DFT results

## ZrTaS [P4/nmm, no. 129]
DFT (r2SCAN) results
E_form: -1.13 eV atom⁻¹

## Ta₂W₁₇Ir [P4/nmm, no. 129]
DFT (r2SCAN) results
decomposition energy ΔEd (compound minus competing phases): 28 meV per atom
DOS at the Fermi level: 0.37 per eV per atom

## Rb₂In₄Se₇(101̄3) surface [P31c, no. 159]
r²SCAN+rVV10 results
remark: may be polar
surface formation energy: 0.35 J/m²

## Ba₂(AsO₄)Cl [Pbcm, no. 57]
DFT (r2SCAN) results
calculated density: 4.53 g/cm3
decomposition energy ΔEd (compound minus competing phases): 7 meV per atom
cohesion energy: 5.06 eV atom⁻¹